crystal & space group & case & method & remark & result \\
\hline
Ni4TiPbO8 & F-43m & - & MACE-MPA-0 (machine-learned potential) & not the ground state & wavenumber of the lowest-lying optical phonon at the Brillouin zone centre (negative if imaginary) 108.3 cm-1 \\
AlYO3 & P63/mmc & with the lattice vectors of InAlO3 & PBEsol & - & electron effective mass m* 0.42 mₑ \\
PbBaN2C2S2Cl2 & Pm & -2.4% [010] uniaxial strain & WC & doubtful & hole effective mass (harmonic mean over directions) 0.937 mₑ \\
Pb8CdAu & C222 & - & PBE & - & electronic density of states at the Fermi level N(EF) 0.448 states/eV per atom \\
Zn3HgSe4 & Pm & -0.5% biaxial strain in the (010) plane & HSE06@PBE & - & theoretical smallest direct gap 1.518 eV \\
orthorhombic NiGe & - & under biaxial strain of +2% in the (001) plane & MACE-MPA-0 (machine-learned potential) & - & strain energy 5.682 meV/atom; avg. in-plane stress (+ = tension) 3.233 GPa \\
MoSeTe & - & ultrathin sheet, isotropic in-plane strain of +1.2% & CHGNet 0.3.0 (machine-learned potential) & - & strain energy 2.433 meV/atom; mean normal membrane stress (tension positive) 0.834 N/m \\
AlCuAg & P3m1 & +2.4% [0001] uniaxial strain, lateral dimensions fixed & PBE & - & D(E) averaged from about 0.2 eV below to about 0.2 eV above EF 0.308 states/eV per atom; ⟨vF⟩ 9.345 10⁵ m/s \\
NiYBaO4 & Pnma & - & r²SCAN & - & net spin moment 0.14 μB/atom \\
AlCu2Ag & F-43m & - & PBE & - & D(E) averaged from about 0.2 eV below to about 0.2 eV above EF 0.272 states/eV per atom; ⟨vF⟩ 12.37 10⁵ m/s \\
VCuCsN2 & P-4m2 & with the lattice vectors of RbCuVN2 & PBEsol & - & mean nearest-neighbour (NN) spacing 2.150 angstrom; Cs-site bond length averaged over the 10 nearest neighbours 3.211 angstrom \\
ordered As2S0.5Se2.5 & - & ultrathin sheet & PBEsol & - & valence band maximum below the vacuum level 5.27 eV \\